Computed values

Task: estimate the r2SCAN result for the Ti-N pair (Ti on Rh's site and interstitial N) in Rh (Fm-3m) (108-site supercell) (remark: not checked against measurements; the interaction reaches far, so further shells and periodic images may matter).
Answer: binding energy Eb in the most energetically favorable arrangement identified (positive values indicate attraction) 0.376 eV

Task: estimate the RPBE on rescaled r²SCAN geometries result for a pair of substitutional copper (replacing ruthenium) and interstitial oxygen atoms in Ru (P6₃/mmc) (96-site supercell, 2.83 Å apart, sharing 3 host neighbours, O beside 4 Ru) (remark: not checked against measurements; the interaction reaches far, so further shells and periodic images may matter; may not be converged with the k-mesh).
Answer: binding energy (positive for attraction) 0.027 eV